{"formula": "Co(0001) (clean surface)", "case": "bis(cyclopentadienyl)cobalt adsorbed on a full inhibitor layer of aniline (bound by aniline → C6H6N* + ½ H2; 2.0 per nm²), 1.47 nm² of surface per supercell", "xc": "transition-state theory on r²SCAN+rVV10", "remark": "not checked against measurements; the inhibitors move aside, over an unknown barrier; with estimated vibrations", "Arrhenius activation energy of molecular desorption at 250 °C [eV]": 0.62, "log10 of the attempt frequency for molecular desorption in s⁻¹ at 250 °C": 16.5, "log10 of the molecular desorption rate constant in s⁻¹ at 150 °C": 9.1, "log10 of the molecular desorption rate constant in s⁻¹ at 250 °C": 10.5, "log10 of the molecular desorption rate constant in s⁻¹ at 350 °C": 11.5}
{"formula": "C2H5 on γ-phase TiAl(110) with Al termination", "case": "slab area 1.37 × 10⁻¹⁴ cm² per cell", "xc": "RPBE//rev-vdW-DF2", "remark": "not checked against measurements; the surface itself rearranges; may be far too high, as forms that rebuild the surface were set aside", "mean formation energy per adsorbate at 8.8 per nm², against CH4(g) and H2(g) [eV]": 2.48}
{"formula": "reaction Ru(Me-amd)2* + O* → Ru(CH3NC(CH2)NCH3)(Me-amd)* + OH* on Ru(10-11)", "case": "Me-amd: N,N'-dimethylacetamidinate", "xc": "harmonic transition-state theory on optB88-vdW//rev-vdW-DF2", "remark": "the same calculation in rev-vdW-DF2 missed its lab check on barriers; a lower path, on which other bonds change too, may exist", "log10 of the forward rate constant in site⁻¹ s⁻¹ at 200 °C and unit coverages": -0.1, "log10 of the forward rate constant in site⁻¹ s⁻¹ at 300 °C and unit coverages": 2.3, "log10 of the forward rate constant in site⁻¹ s⁻¹ at 400 °C and unit coverages": 3.9, "lg(k_rev/s⁻¹) at 300 °C, site-normalised, unit coverages": 3.4}
{"formula": "interstitial Fe in amorphous SiO2", "case": "charge -1, Fermi level at the gap centre, ⟨lowest-energy site⟩ averaged over the simulation cells", "xc": "HSE06 on r²SCAN geometries", "remark": "not checked against measurements; a learned potential made the glass", "solution energy referenced to the isolated Fe atom [eV]": 1.73}
{"formula": "unsupported 5-cation-layer (111) slab cleaved from ferroelectric o-HfO2 (Pca21)", "case": "polarized along c, with NH2⁻ and H⁺ bound to the positive and negative surfaces respectively, each at a coverage of 1 per 45 Å²", "xc": "r²SCAN+rVV10", "remark": "not checked against measurements", "mean M–(μ_2-O) bond distance on the face with negative bound charge [Å]": 2.00, "average Bader charge of O bonded to 2 cations at the negative polar face [e]": -1.28, "mean M–(μ_3-O) bond distance on the face with negative bound charge [Å]": 2.14, "average Bader charge of O bonded to 3 cations at the negative polar face [e]": -1.33, "mean M–(μ_4-O) bond distance on the face with negative bound charge [Å]": 2.17, "average Bader charge of O bonded to 4 cations at the negative polar face [e]": -1.33}
{"formula": "Mo3Pt2N", "sg": "P4132", "case": "r2SCAN structure", "xc": "r²SCAN + SOC", "ρ₀λ figure of merit in the constant-mean-free-path approximation [×10⁻¹⁶ Ω m²]": 70.8}
{"formula": "α-Al2O3", "case": "O-site N (N_O), charge 0, spin 1/2, about C2 symmetry, nucleus: N with 4 Al at 1.89 to 2.02 Å, part of the defect and with the most spin", "xc": "HSE06", "¹⁴N isotropic hyperfine coupling constant [MHz]": 19.0, "nitrogen-14 anisotropic hyperfine parameter (A∥ − a)/2 [MHz]": 38.3, "¹⁴N nuclear quadrupole coupling constant [MHz]": 6.20, "asymmetry of the EFG tensor": 0.08, "Voronoi atomic spin population ρ [electrons]": 0.817, "s-orbital spin population in the atom's PAW sphere [electrons]": 0.017}
{"formula": "Ta(HBr)(NH)Br* dissociation into Ta(NH)Br* + HBr* on the nitrogen-terminated (10-11) surface of ε-TaN", "xc": "harmonic transition-state theory on rev-vdW-DF2", "remark": "this method missed its lab check on barriers; the saddle is mainly another motion than the bond's breaking; further bonds break past the saddle", "log₁₀ of the forward rate constant kf (s⁻¹) at 200 °C": 8.1, "log₁₀ of the forward rate constant kf (s⁻¹) at 300 °C": 8.9, "log₁₀ of the forward rate constant kf (s⁻¹) at 400 °C": 9.4, "lg(k_rev/s⁻¹) at 300 °C, site-normalised, unit coverages": 5.5}
{"formula": "HfF4(100)", "case": "reaction Hf* + 4 F* + 4 CH4(g) → Hf vacancy + Hf(CH3)4(g) + 4 HF(g) at a top Hf atom (originally bonded to 6 F), periodic surface cell, 1.52 nm² in area", "xc": "rev-vdW-DF2//r²SCAN+rVV10", "remark": "r2SCAN+rVV10 missed its lab check on which materials etch", "overall ΔE per removed atom [eV]": 12.31}
{"formula": "NH3 on AlN(10-10) with NH2 on all top Al sites and H on all top N sites, one per site", "case": "non-dissociative adsorption, θ = 1.08 nm⁻²", "xc": "ωB97M-V//r²SCAN+rVV10", "remark": "not checked against measurements", "Ead (negative values indicate attraction to the surface) [eV]": -0.34}
{"formula": "amorphous In2O3 (a-In2O3)", "case": "In atom (bonded to 6 O; 3.72 Å from the defect) at an O vacancy holding one H (charge +1; as H on metal; the missing O was bonded to 4 In; nearest metals In at 1.9 Å, In at 2.2 Å, In at 2.3 Å, In at 2.5 Å and In at 3.7 Å)", "xc": "LAK on r²SCAN geometries", "remark": "such values missed their lab check, which had only other elements; a learned potential made the glass", "¹¹⁵In C_Q [MHz]": -130}
{"formula": "amorphous WO3 with 4.1 OH per nm² (a model of tungsten's native oxide), carrying the product of O-H* + MoO2Cl2 → O-MoO2Cl* + HCl", "case": "reaction MoO2Cl* + H2 → MoHO2* + HCl, at a gas pressure of 10 Pa, in a 1.46 nm² simulation cell", "xc": "transition-state theory on r²SCAN+rVV10", "remark": "not checked against measurements; a lower path may exist; one patch of a glass that a learned potential made; the precursor's own reaction is doubtful", "Ea(from adsorbed state, 250 °C) in the Arrhenius rate law [eV]": 1.30, "log10 of the first-order pre-exponential factor for reaction of the adsorbed species in s⁻¹ at 250 °C": 9.4, "decadic logarithm of the rate coefficient in s⁻¹ for reaction out of the adsorbed state at 250 °C": -3.2, "base-10 logarithm of the reverse rate coefficient in s⁻¹ at 250 °C": 9.7, "base-10 logarithm of the reactive sticking coefficient, 250 °C": -15.5}
{"formula": "one aluminum adatom on free-standing graphene bearing a Stone-Wales defect", "case": "in its adsorbed configuration", "xc": "r²SCAN+rVV10", "Bader charge on the Al atom [e]": 0.87, "shortest Al-C distance [Å]": 2.32}
{"formula": "Al(dmap)(CH3)2 adsorbed on Cu(111)", "case": "dmap: 1-dimethylamino-2-propoxide", "xc": "rev-vdW-DF2", "remark": "this method missed its lab check", "adsorption energy, with more negative values meaning stronger binding [eV]": -0.95, "formation energy relative to Al(s), CH4(g), H2O(g), NH3(g) and H2(g) [eV]": 3.26}
{"formula": "aqueous cleavage of the Ge-S bond of Ge(OH)3-SGeH3 (a cluster model of sulfur-passivated germanium) by F⁻", "case": "microsolvated by 3 extra waters, 1 mol/L etchant, associative route", "xc": "ωB97M-V/C-PCM//B3LYP-D4", "remark": "this method missed its lab check", "activation free energy at 25 °C (largest rise from the reactants or any earlier minimum) [kJ/mol]": 26.2, "log₁₀(k_TST/s⁻¹) per bond (25 °C, [etchant] = 1 M)": 8.2}
{"formula": "the reaction CNH2* → CNH* + H* on Si-terminated C54-TiSi2(111)", "xc": "harmonic transition-state theory on optB88-vdW//rev-vdW-DF2", "remark": "the same calculation in rev-vdW-DF2 missed its lab check on barriers", "log₁₀ of the forward rate constant kf (s⁻¹) at 200 °C": 4.1, "log₁₀ of the forward rate constant kf (s⁻¹) at 300 °C": 5.6, "log₁₀ of the forward rate constant kf (s⁻¹) at 400 °C": 6.7}
{"formula": "the gas-phase reaction WF5(NHtBu) → WF5 + NHtBu", "xc": "a collision-limit estimate on CCSD(T)//PBE0-D3(BJ)", "remark": "not checked against measurements", "upper-limit estimate of log10(k∞ / s⁻¹) at T = 200 °C": -15.6, "upper-limit estimate of log10(k∞ / s⁻¹) at T = 300 °C": -9.2, "upper-limit estimate of log10(k∞ / s⁻¹) at T = 400 °C": -4.8}
{"formula": "the Σ21 (4-21)[11-2] symmetric tilt grain boundary in bcc Ta", "xc": "r2SCAN", "remark": "not checked against measurements", "work of separation per unit area [J/m2]": 4.24}
{"formula": "aqueous cleavage of the Al-N bond of Al(OH)2(H2O)-NHAl(OH)2(H2O) (a cluster model of AlN) by H2O2 (keeping its O-O bond)", "case": "3 additional explicit H₂O, etchant at 1 mol L⁻¹, path starting with binding of the new group at the metal center", "xc": "ωB97M-V/C-PCM//B3LYP-D4", "remark": "this method missed its lab check; the metal has fewer neighbors than in many solids, so may react far more easily than its film; the metal may hold too few waters; ωB97M-V's barriers on metals are below measured ones; forms with a further bridge, which can be much lower, were left out", "activation free energy at 25 °C (largest rise from the reactants or any earlier minimum) [kJ/mol]": 40.9, "log₁₀(k_TST/s⁻¹) per bond (25 °C, [etchant] = 1 M)": 5.6}
{"formula": "a-Al2O3/a-InGa3Zn2O8 interface with a nearby oxygen vacancy", "case": "5.1 Å into the amorphous Al2O3 from interface 2, total charge 0, reaction: the O vacancy + H2 → 2 H on its cations", "xc": "HSE06 + transition-state theory with a kT/h prefactor", "remark": "one path at one site in one model; the reactants have a lower arrangement; not checked against measurements", "log10 of the ZPE-corrected forward rate constant in s⁻¹ at 125 °C": 3.3, "log10 of the ZPE-corrected forward rate constant in s⁻¹ at 400 °C": 7.5}
{"formula": "a shorted capacitor of wurtzite Al0.67Sc0.33N (0001) between Al(111) electrodes", "case": "8 cation planes thick, ordered alloy with zigzag chains of the rarer cation, fcc Al strained to fit the film, abrupt single-domain model, with 1/3 N added for each outermost cation at its top interface, polarized away from the top interface, at the interface that the polarization points away from", "xc": "r²SCAN+rVV10", "remark": "not checked against measurements; an electrode reconstructed", "areal density of contacts between nitrogen in the film and aluminum in the electrode [per nm²]": 25.3, "shortest N(film)–Al(electrode) distance [Å]": 1.90, "average N(film)–Al(electrode) contact distance [Å]": 1.91, "areal density of contacts between scandium in the film and aluminum in the electrode [per nm²]": 14.5, "shortest Sc(film)–Al(electrode) distance [Å]": 3.18, "average Sc(film)–Al(electrode) contact distance [Å]": 3.23}
{"formula": "Al(N(CH3)2)3F adsorbed on the Al/Ir-terminated IrAl(110) surface", "xc": "rev-vdW-DF2", "net adsorbate charge (Bader partitioning of the electron density) [e]": -0.77, "ΔΦ_ads at an area of 1.79 nm² per adsorbate [eV]": -0.57, "highest-frequency harmonic mode of the adsorbate [cm⁻¹]": 3057}
{"formula": "amorphous GaZnO_x (Ga/Zn = 2/1)", "case": "O atom (bonded to 2 Ga and 1 Zn; 2.73 Å from the defect) at an O vacancy holding two H (charge 0; as two H on metals; the missing O was bonded to 3 Ga; nearest metals Ga at 1.9 Å, Ga at 2.0 Å, Ga at 2.4 Å, Ga at 3.3 Å and Ga at 3.4 Å)", "xc": "LAK on r²SCAN geometries", "remark": "such values missed their lab check; a learned potential made the glass; the sign means little, as η is near 1", "nuclear quadrupole coupling constant C_Q of ¹⁷O [MHz]": -3.15}
{"formula": "amorphous HfO2 film on amorphous SiO2", "case": "Hf atom (bonded to 6 O at 1.94 to 2.27 Å; 3.5 Å from the defect's centre; 1.2 Å into the amorphous HfO2 from the interface) at interstitial H (charge +1; 4.6 Å into the amorphous HfO2 from the interface) in a stack", "xc": "r²SCAN ΔSCF on HSE06 geometries", "remark": "atoms' shifts narrowly missed their lab check; one small model of the interface; the frozen core made Hf's shifts 21% too large in test molecules", "change in the same atom's Hf 4f binding energy on introducing the defect [eV]": 0.27}